{"compound": "the reaction MoO2* → MoO* + O* on Mo(321)", "method": "rev-vdW-DF2", "breaking Mo-O bond distance at the TS [Å]": 2.34, "ν‡ (magnitude of the imaginary frequency, fixed slab) [cm-1]": 156, "Bader charge on the adsorbate in the transition state (net) [e]": -1.66, "zero-point energy correction to the forward activation energy [eV]": -0.03}
{"compound": "splitting of chemisorbed MoO2I2 into adsorbed MoOI2 and an oxygen adatom on Si-terminated Mo3Si(110)", "method": "rev-vdW-DF2", "remark": "it probably has a faster way to split", "breaking Mo-O bond distance at the TS [Å]": 2.68, "ν‡ (magnitude of the imaginary frequency, fixed slab) [cm-1]": 214, "Bader charge on the adsorbate in the transition state (net) [e]": -2.68, "zero-point energy correction to the forward activation energy [eV]": -0.03}